compound & symmetry & system & theory & remark & result \\
\hline
monoclinic CuNb$_{13}$O$_{33}$ & C2/m & Vac$_{\mathrm{O}}$ center, site 4i at 0.2 0 0.53, in the growth that favours it most & r2SCAN with HSE06 band edges & further charges may be stable; By its imaginary polar vibration the perfect crystal would distort at 0 K, and these numbers are for the undistorted form & formation energy (E$_{F}$ = E$_{g}$/2) 1.02 eV \\
triclinic InSe$_{3}$ & P1 & - & r2SCAN+rVV10 & - & 1D u$_{rms}$(In) at 0 K 0.044 Å; 1D u$_{rms}$(Se) at 0 K 0.048 Å \\
tetragonal Sr$_{2}$BiGaO$_{6}$ & I4/m & p-type carriers & HSE06 + spin-orbit coupling & - & Seebeck coefficient α for a doping density of 1e+18/cm³ at 600 K 827 μV/K; Seebeck coefficient α for a doping density of 1e+19/cm³ at 600 K 628 μV/K; Seebeck coefficient α for a doping density of 1e+20/cm³ at 600 K 431 μV/K; Seebeck coefficient α for a doping density of 1e+21/cm³ at 600 K 236 μV/K \\
tetragonal BaGa$_{4}$Ge$_{3}$ & P4/mmm & - & r²SCAN & - & visible transmittance T$_{vis}$ at a film thickness of 10 nm 17 % \\
Pb5Zr2Ti3O15 & Pmm2 & holes & r2SCAN + spin-orbit coupling & - & maximum power factor divided by relaxation time at 600 K with a Seebeck coefficient magnitude of at least 100 μV/K 14 ×10¹⁰ W/(m K² s) \\
tetragonal Rb$_{2}$AuHCl$_{6}$ & I4/mmm & - & r2SCAN+rVV10 & - & magnitude of the Au quadrupole coupling constant 47.9 MHz; position of the highest-frequency peak in the gold NQR spectrum 24.0 MHz \\
orthorhombic CaAgAu & Pnma & - & r²SCAN & - & Au-site V$_{zz}$ 18.3 ×10²¹ V/m²; asymmetry parameter of the electric field gradient at Au 0.99; magnitude of the Au quadrupole coupling constant 242 MHz; position of the highest-frequency peak in the gold NQR spectrum 140 MHz \\
orthorhombic AuGaTe$_{2}$ & Ibam & 197Au Mössbauer parameters & r2SCAN+rVV10 & - & ΔE$_{Q}$(Au) -4.36 mm/s; Au-site V$_{zz}$ -41.1 ×10²¹ V/m²; asymmetry parameter of the electric field gradient at Au 0.01 \\
BaV2O6·H2O & P212121 & on the r2SCAN structure & G0W0@HSE06 & - & calculated smallest direct band-gap energy E$_{g}$,dir 5.79 eV \\
Sr6ScAl(BO3)6 & R-3 & electrons & HSE06 + spin-orbit coupling & The electrons are so heavy that they may hop rather than move in bands, which the calculation assumes & Seebeck coefficient α for a doping density of 1e+18/cm³ at 900 K -848 μV/K; Seebeck coefficient α for a doping density of 1e+19/cm³ at 900 K -650 μV/K; Seebeck coefficient α for a doping density of 1e+20/cm³ at 900 K -451 μV/K; Seebeck coefficient α for a doping density of 1e+21/cm³ at 900 K -253 μV/K \\
BaSrAuGa & Amm2 & 197Au Mössbauer spectrum & r²SCAN & - & ΔE$_{Q}$(Au) -3.35 mm/s; Au-site V$_{zz}$ -29.5 ×10²¹ V/m²; asymmetry parameter of the electric field gradient at Au 0.67 \\
Cu2Br3F & C2/m & - & r2SCAN+U+rVV10 & - & Curie–Weiss θ -122 K \\
orthorhombic LaCoSb & Cmcm & - & r2SCAN + spin-orbit coupling & - & orbital moment μ$_{L}$ of La for spins parallel to the c axis -0.006 Bohr magnetons; m$_{L}$(La) with spins along the a direction 0.009 Bohr magnetons \\
Zr2IrGe2 & P4/mbm & - & r²SCAN & - & Ir-site V$_{zz}$ -13.9 ×10²¹ V/m²; asymmetry parameter of the electric field gradient at Ir 0.00 \\
rhombohedral TlDySe$_{2}$ & R-3m & Mn$_{\mathrm{Dy}}$ center, in the growth that favours it most & r2SCAN+rVV10 with HSE06 band edges & further charges may be stable & charge-state -1 formation energy (E$_{F}$ at the VB maximum) 0.35 eV \\
CsCl-type HoRh & - & - & r²SCAN & - & energy of the lowest-lying plasmon 11.20 eV \\